Simulation summary

Task: estimate the the learned potential PET-MAD, at its own relaxed structure and not DFT's result for AcSnF₅ in Cm.
Answer: MLIP-relaxed volume 15.62 Å3/atom, MLIP formation energy (MLIP-relaxed structures) -3.596 eV atom⁻¹ and MLIP energy above competing phases (MLIP-relaxed structures) 65 meV per atom

Task: estimate the r2SCAN result for Tl₂Pd₃AuSe₆ in P-3m1.
Answer: electrical resistivity due to phonon scattering at room temperature along the least resistive direction 504.20 μΩ cm